DFT results

Q: What does r2SCAN+rVV10 give for the reaction Si(SiH3)4(g) + H* → Si(SiH3)3* + SiH4(g) (exchange with a surface group; the two bonds swap partners) at a surface Ge atom on H-terminated Ge(001)-(2×1) (2.56 nm² cell)?
A: The bond distance of the new Si-Ge bond in the product state is 2.40 Å.

Task: estimate the RPBE//rev-vdW-DF2 result for Ru(acac)2(CO)2* → Ru(CH3C(O)CHC(CH2)O)(acac)(CO)2* + H* on O-modified Ru(0001) (O coverage 7.5 nm⁻²) (1.59 nm² cell, acac: acetylacetonate) (remark: any barrier to entering the layer is left out).
Answer: ETS relative to the gas-phase reactant 1.94 eV

Task: estimate the DFT-LDA result for polar orthorhombic (Pca21) Hf0.5Zr0.5O2 with Zn on 3.12% of the cation sites and compensating vacancies on 1.56% of the O sites ((111) film at +2% biaxial strain, one quasi-random Zr16Hf15ZnO63 cell) (remark: not checked against measurements).
Answer: lattice parameter a 5.238 Å, b-axis lattice constant 5.039 Å and unit-cell dimension along the c axis 5.053 Å

Q: What does r2SCAN+rVV10 + harmonic transition-state theory give for an O dangling bond (backed by one Al and one H) near the interface of amorphous Al2O3 on monolayer WSe2 (0.9 Å into the amorphous Al2O3 from interface 2, total charge 0, reaction: O-H → bare O + H on a nearby anion) (remark: one path at one site in one model; only H's modes are counted; no tunnelling; not checked against measurements)?
A: The kf,H/kf,D at 125 °C is 3.0 and the kf,H/kf,D at 400 °C is 2.0.